Calculated properties

We ran r2SCAN meta-GGA on MoRu (P-6m2) and found that its density of states within about 0.2 eV of the Fermi level is 0.848 states/eV per atom and its mean Fermi velocity is 5.288 10⁵ m/s.
When the (11-20) surface of AlCo (P-6m2) (4.1 Å film) is calculated with GGA-PBEsol, the density of states within about 0.2 eV of the Fermi level is 1.300 states/eV per atom, the spin polarisation near the Fermi level is -52.13 % and the largest spin moment on one atom is 1.067 μB.
We ran GGA-PBEsol on the (110) facet of CoCuAl (I4mm) (4.0 Å slab) and found that its density of states within about 0.2 eV of the Fermi level is 0.932 states/eV per atom, its spin polarisation near the Fermi level is -45.43 % and its largest spin moment on one atom is 1.121 μB.
We ran GGA-PBE on the (11-20) facet of PtCuAl4 (R-3m) (8.2 Å slab) and found that its density of states within about 0.2 eV of the Fermi level is 0.411 states/eV per atom.
When a (10-11) thin film of ThCu2 (thickness: approx. 10 Å) is calculated with r2SCAN+SOC, the density of states within about 0.2 eV of the Fermi level is 0.758 states/eV per atom.
When LiRhAl2 (Fm-3m) is calculated with GGA-PBEsol, the density of states within about 0.2 eV of the Fermi level is 0.368 states/eV per atom and the mean Fermi velocity is 8.223 10⁵ m/s.
We ran revPBE on the (10-10) facet of IrCuAl2 (P6_3mc) (7.2 Å slab) and found that its density of states within about 0.2 eV of the Fermi level is 0.492 states/eV per atom.
When the (111) facet of Ag3Pd (Pm-3m) (9.4 Å slab) is calculated with GGA-PBE (remark: doubtful), the density of states within about 0.2 eV of the Fermi level is 0.340 states/eV per atom.